an extra Al atom in amorphous GeSe, charge +2, mean over cells by PBEsol on r2SCAN geometries (remark: not checked against measurements; a learned potential made the glass; charge or spin leaves the guest in some cells; a lower path may be missing) -> effective migration barrier over 10 Å, measured from the lowest site 1.38 eV
interstitial Co in amorphous La2Hf2O7, charge +2, mean over cells by r²SCAN (remark: not checked against measurements; a learned potential made the glass) -> effective migration barrier over 10 Å, measured from the lowest site 1.98 eV
an extra Ni atom in amorphous GeSe, charge 0, mean over cells by r²SCAN (remark: not checked against measurements; a learned potential made the glass) -> effective migration barrier over 10 Å, measured from the lowest site 1.33 eV
interstitial Rh in amorphous SrTiO3, charge +1, mean over cells by PBEsol on r2SCAN geometries (remark: not checked against measurements; a learned potential made the glass) -> effective migration barrier over 10 Å, measured from the lowest site 2.66 eV
interstitial Ir atom in a-SiOₓ (x = 1.75), charge 0, mean over cells by r2SCAN+rVV10 on r2SCAN geometries (remark: not checked against measurements; the glass is a bond-switching model) -> effective migration barrier over 10 Å, measured from the lowest site 3.17 eV
an extra Ge atom in amorphous La2O3, charge +2, mean over cells by r²SCAN (remark: not checked against measurements; a learned potential made the glass; a saddle is unconfirmed; a lower path may be missing; the glass settles at the lowest site, which raises the barrier) -> effective migration barrier over 10 Å, measured from the lowest site 6.11 eV
additional Tl atom in porous low-k organosilicate (SiCOH) containing two CH3 groups for every three Si, charge +1, mean over cells by HSE06 on r2SCAN geometries (remark: not checked against measurements; the glass is a bond-switching model; a saddle is unconfirmed) -> effective migration barrier over 10 Å, measured from the lowest site 0.36 eV
an extra Ru atom in amorphous TiSi2O6, charge 0, mean over cells by DD-PBE0 on r2SCAN geometries (remark: not checked against measurements; a learned potential made the glass; an electronic state is unsure; charge or spin leaves the guest in some cells; a saddle is unconfirmed; a lower path may be missing) -> effective migration barrier over 10 Å, measured from the lowest site 1.58 eV